First-principles data

GGA-PBEsol predicts that Al$_4$CoIr$_5$ (P4/mmm, No. 123) (at 5 GPa) has a lattice constant a of 2.953 Å, a lattice constant c of 14.88 Å, a density of 14.44 g/cm³, a mean distance to the nearest neighbour of 2.546 Å, a shortest distance from Al to its first shell of neighbours of 2.527 Å and a longest distance from Al to its first shell of neighbours of 3.017 Å.
TASK gives F$_3$La (P6$_3$/mmc, No. 194) an onset of strong absorption (10 per μm) of 8.171 eV, a reflectance at 589 nm of 4.910 %, a refractive index at 589 nm of 1.569, an extinction coefficient at 589 nm of 0.000, a refractive index at 193 nm of 1.695 and an extinction coefficient at 193 nm of 0.000. As measured, F3La (P-3c1) has a refractive index of 1.613 (at 435 nm).
GGA-PBEsol gives SrAg2Ga3 (P6/mmm) a volume of 20 Å³/atom.
MACE-MPA-0 (machine-learned potential) gives As$_3$SnZn$_2$ (Cm, No. 8) (Cm order) a transverse speed of sound in a polycrystal of 1.915 km/s and an elastic Debye temperature of 217.4 K.
HSE06 hybrid DFT gives ordered Sc$_4$Al$_{0.5}$In$_{0.5}$BiN$_2$ (Imm2, No. 44) a density of states within about 0.4 eV of the Fermi level of 0.390 states/eV per atom.
v2-sregTM predicts that C$_2$N$_3$Ti$_8$ (C2/m, No. 12) (at 12 GPa) has a density of states within about 0.4 eV of the Fermi level of 0.487 states/eV per atom.
HISS+SOC gives Cd$_2$MgSSe$_2$ (Imm2, No. 44) a volume of 26 Å³/atom.
PET-OMat-S (machine-learned potential) gives YMn2O6 (P-31m) a volume of 12 Å³/atom.
MACE-MPA-0 (machine-learned potential) gives KLaO$_6$Zr$_2$ (Amm2, No. 38) a formation energy of -3.3 eV/atom.
LAK predicts that AsBa$_2$O$_6$Ta (Fm$\bar{3}$m, No. 225) has a median energy of the optical transitions of 6.932 eV.
r2SCAN+D3(BJ)-ATM gives C$_4$H$_{12}$F$_4$O$_2$Se$_2$Sn$_2$ (P$\bar{1}$, No. 2) (-1.2% uniaxial strain along [100]) a hole mass (harmonic mean over directions) of 2.401 m_e.
HSE06+D3(BJ) predicts that F (I4/m, No. 87) (at 2 GPa) has a calculated smallest direct gap of 6.103 eV.